| formula | space group | case | functional | remark | result |
|---|---|---|---|---|---|
| LiYPdSi | F-43m | - | MACE-MPA-0 (machine-learned potential) | without LO-TO splitting | top zone-centre optical mode 397 1/cm |
| intermetallic Ta2MnVPt4 | Cmmm | - | rev-vdW-DF2 | doubtful: it includes the strain energy of another functional's geometry | ΔH$_f$ -0.6 eV/atom |
| MgGa$_2$Se$_3$Te | P1, no. 1 | +1.5% strain applied along the [010] axis | r2SCAN | - | ε(0) 9 |
| YTi2TaO8 | I-4m2 | - | GAM | - | conduction-band effective mass 1.09 m_e |
| Sc$_4$SeS$_3$Cl$_4$ | Fmm2, no. 42 | - | HSE06+D3 | - | mean atomic volume 24 Å^3/atom |
| Cd2Zn5S5Te2 | R3m | - | PBEsol | - | ΔH$_f$ -0.6 eV/atom |
| MgCd$_3$Te$_3$Se | R3m, no. 160 | - | PET-OMAD-S (machine-learned potential) | - | minimum optical phonon frequency ω$_{min}$ at the Γ point (imaginary modes negative) 31.16 1/cm |
| BaCaBeSb2 | Cmc21 | at 2 GPa | r2SCAN | - | calculated energy band gap 0.4 eV |
| Ra$_2$YMoO$_6$ | Fm-3m, no. 225 | under biaxial strain of -0.75% in the (001) plane | PBEsol | - | DOS near E$_F$ (about ±0.2 eV) 0.342 states/eV per atom; strain-induced change in total energy 1.717 meV per atom; average in-plane stress (tensile positive) -2.526 GPa |
| tetragonal SrRuO$_3$ | I4/mcm, no. 140 | +2% strain along [001], no Poisson relaxation | MACE-MPA-0 (machine-learned potential) | - | minimum optical phonon frequency ω$_{min}$ at the Γ point (imaginary modes negative) -61.37 1/cm |
| Sn$_3$Si$_2$ | Imm2, no. 44 | +1% strain applied along the [010] axis | PBEsol | - | minimum optical phonon frequency ω$_{min}$ at the Γ point (imaginary modes negative) 35.42 1/cm |
| PbLaO$_2$F | P2$_1$/m, no. 11 | - | PBEsol | - | minimum optical phonon frequency ω$_{min}$ at the Γ point (imaginary modes negative) 57.78 1/cm; orientationally averaged electronic relative permittivity ε$_r$,∞ 4.211; directionally averaged long-wavelength refractive index 2.052 |